DFT results

We ran LAK on r2SCAN geometries on an In atom (bonded to 5 O at 2.03 to 2.22 Å) in amorphous InGaZnO4 quenched at 3 K/ps (melt-quench model no. 2, without defects) (remark: such values missed their lab check, which had only other elements; a learned potential made the glass) and found that its ¹¹⁵In C_Q is -121 MHz.